2H-CdSe (P6₃mc) doped with Cl at 6.25% of the Se sites (1.1×10²¹ Cl per cm³), periodically repeated neutral impurities, r2SCAN+rVV10 lattice of the pure host; r²SCAN (remark: not checked against measurements); change in the Fermi level's height above the CBM on including SOC (rigid bands of the undoped host filled with as many electrons): 0.001 eV
SiGe (F-43m) with V on 1.56% of the Si sites (3.7×10²⁰ cm⁻³), ordered alloy, periodic array of neutral dopants, at the undoped r2SCAN lattice; r²SCAN (remark: not checked against measurements); change in the hole Fermi energy due to spin-orbit coupling (measured down from the valence band edge, rigid-band undoped host, same hole count): 0.053 eV
wurtzite CdS (P63mc) with Cl on 2.78% of the S sites (5.5×10²⁰ cm⁻³), periodic array of neutral dopants, at the undoped r2SCAN+rVV10 lattice; r²SCAN (remark: not checked against measurements); change in the Fermi level's height above the CBM on including SOC (rigid bands of the undoped host filled with as many electrons): 0.000 eV
InAlP2 (P-4m2) with Si on 12.5% of the Al sites (1.4×10²¹ cm⁻³), ordered alloy, periodic array of neutral dopants, at the undoped r2SCAN lattice; r²SCAN (remark: not checked against measurements); change in the Fermi level's height above the CBM on including SOC (rigid bands of the undoped host filled with as many electrons): 0.023 eV
Li-substituted ZnTe (F-43m, 1.56% Li occupancy on the Zn site, 2.8×10²⁰ cm⁻³), periodically repeated neutral impurities, r2SCAN+rVV10 lattice of the pure host; r²SCAN (remark: not checked against measurements); change in the hole Fermi energy due to spin-orbit coupling (measured down from the valence band edge, rigid-band undoped host, same hole count): 0.095 eV
crystalline ZnSe (F-43m) containing 6.25 As_Se impurities per hundred Se sites (1.4×10²¹ cm⁻³), periodic neutral impurities, r2SCAN lattice of the undoped host; r²SCAN (remark: not checked against measurements); change in the hole Fermi energy due to spin-orbit coupling (measured down from the valence band edge, rigid-band undoped host, same hole count): 0.102 eV
MgZnO$_{2}$ (Pmc2₁) with 6.25% Hf substitution for Mg (1.3×10²¹ cm⁻³), periodically doped ordered alloy, neutral impurities, r2SCAN cell parameters from before doping; r²SCAN (remark: not checked against measurements); change in the Fermi level's height above the CBM on including SOC (rigid bands of the undoped host filled with as many electrons): -0.001 eV
tin-doped c-BN (F-43m) (Sn on 3.12% of B sites, 2.7×10²¹ Sn atoms per cm³), periodic neutral impurities, r2SCAN lattice of the undoped host; r²SCAN (remark: not checked against measurements); change in the Fermi level's height above the CBM on including SOC (rigid bands of the undoped host filled with as many electrons): 0.000 eV